Simulation summary

With LDA, we obtain for In substituting for Sn in Ba3LaSn2O9 (P-3m1) (1 in 4) (remark: doubtful: it includes the strain energy of another functional's geometry) an energy of substitution of 2.6 eV. Calculations on a (10-10) film of MgLaPd2Ge2 (about 8 Å thick (on the ordered crystal's own axes), with Pt for the outermost Pd) with PBEsol yield a mean distance to the closest neighbouring atom of 2.584 Å, a distance between the outermost atomic planes of 6.310 Å and a nearest-neighbour distance from a substitution site to the rest of the slab of 2.420 Å.